First-principles data

| formula | space group | system | method | remark | result |
|---|---|---|---|---|---|
| ordered Cs0.75Na0.25Te | Immm | uniaxial [001] strain of +0.8% | vdW-DF-cx | - | theoretical smallest direct gap 0.697 eV |
| Cs2CAs2 | I4/mmm | - | GGA-PBEsol | doubtful | lattice constant c 10.28 Å |
| Sn4SeS3Te4 | Cm | - | r²SCAN+D3(BJ) | - | mean distance from the Sn site to its 6 nearest neighbours 2.781 Å |
| CoMoSe4 | P2/c | - | PBEsol+DMFT | - | largest lasting moment of a d shell in the paramagnet 0.129 μB; largest instantaneous moment of a d shell 1.784 μB; mass enhancement of the quasiparticles 1.162 |